Formula, System, Theory, Remark, "Ionisation energy (from the bulk band edge, polarization's positive face) [eV]", "Ionisation energy (from the bulk band edge, polarization's negative face) [eV]"
a free-standing (001) film of 6 cation layers cut from polar orthorhombic (Pca21) HfO2, "polar axis c, at -1.5% biaxial strain, with 1 × (OH⁻ added on the positive face and H⁺ added on the negative face) per 25 Å² cell", HSE06 on r2SCAN+rVV10 geometries, this method missed its lab check; sensitive to the arrangement of H; the k-mesh can miss a band edge, 7.64, 7.92